First-principles data

r²SCAN+rVV10 predicts that Hf4NaS7 (space group R3m) has a modulus of rigidity of 26 GPa and a Young's modulus E of 66 GPa. DFT (r2SCAN) gives Sr15LaBi12Br4 (space group Im-3m) a minimum over directions of the r2SCAN phonon-limited resistivity ρ at room temperature of 85.72 μΩ·cm, a ρ_max/ρ_min over crystal directions in r2SCAN of 1.00, a Ziman resistivity ρ_e-ph at T = 77 K (r²SCAN) of 19.77 μΩ·cm, a r2SCAN phonon-limited TCR at room temperature of 0.339 % per K, a Drude momentum relaxation time at room temperature calculated with r²SCAN of 12.0 fs and an unscreened plasma frequency ω_p from the r²SCAN functional of 2.18 eV.